r2SCAN predicts that PbLu6Y5O18 [Pm] has a net magnetization of 0.00 Bohr magnetons per atom.
HSE06 gives La3Bi5O8I8 [P4mm] a calculated smallest valence-to-conduction band separation at the same k-point of 2.42 eV.
r2SCAN+rVV10 predicts that SiAsSe [Pnna] has a theoretical density of 4.10 g/cm3, a decomposition energy ΔE_d (compound minus competing phases) of -8 meV/atom and a cohesive energy per atom of 3.84 eV atom⁻¹.
r2SCAN+rVV10 predicts that RbAl2Hf2N5 [P-3m1] has a bulk modulus B of 161 GPa.